Computed values

B3LYP-D4/C-PCM with no outer waters predicts that [WF(OH)$_{4}$(H$_{2}$O)]− in water (octahedral, S = 1) has an O-H bond distance (most positive H) of 0.972 angstrom, a zero-point energy of 203.3 kJ mol⁻¹ and a coordination number of W of 6.